First-principles data

| Compound | Space group | Case | Method | V/N [A^3/atom] |
|---|---|---|---|---|
| Li$_2$TaNbO$_6$ | Amm2, No. 38 | +1% biaxial strain in the (001) plane | revTPSS | 14.4 |
| Sr$_4$SnAs | Cmcm, No. 63 | - | OFR2 | 34.7 |